DFT results

HSE06 on r2SCAN geometries gives an O atom (neighbours Ga at 1.85 Å (which has 3 O), Ga at 1.92 Å (4 O), Zn at 2.48 Å (5 O), In at 2.49 Å (6 O); 2.53 Å from the defect) at an O vacancy with one H 3.4 Å away (charge 0; as H on metal; the missing O was bonded to 2 In and 2 Ga; the metals nearest to the vacant site are Ga at 1.9 Å, In at 2.0 Å, Zn at 2.2 Å, Ga at 2.9 Å and Zn at 3.7 Å) in amorphous In-Ga-Zn oxide (In:Ga:Zn = 3:2:1) (remark: not checked against measurements; a learned potential made the glass; this form is never the stable one in HSE06) an isotropic ¹⁷O hyperfine coupling of -46.2 MHz, a principal ¹⁷O hyperfine value (smallest in size) of -34.8 MHz, a principal ¹⁷O hyperfine value (middle in size) of -35.2 MHz and a principal ¹⁷O hyperfine value (largest in size) of -68.7 MHz.
r²SCAN predicts that an O atom (neighbours Ga at 1.86 Å (which has 4 O), Ga at 1.87 Å (3 O), Ga at 1.94 Å (4 O); 3.0 Å from the defect) at an O vacancy with two H 3.0 Å away (charge +1; as H2; the missing O was bonded to 1 Ga and 2 Zn; the metals nearest to the vacant site are Ga at 1.8 Å, Zn at 2.6 Å, Zn at 2.8 Å, In at 3.1 Å and Ga at 3.7 Å) in a-InGaZnO4 at a low density of 4.75 g/cm³ (remark: not checked against measurements; a learned potential made the glass; the structure isn't a minimum in HSE06; this form is never the stable one in HSE06) has an isotropic ¹⁷O hyperfine coupling of -44.9 MHz, a principal ¹⁷O hyperfine value (smallest in size) of -33.2 MHz, a principal ¹⁷O hyperfine value (middle in size) of -33.5 MHz and a principal ¹⁷O hyperfine value (largest in size) of -68.0 MHz.